Ag4Ga4Se3S5 (P1) | r²SCAN | electron effective mass: 0.15 m₀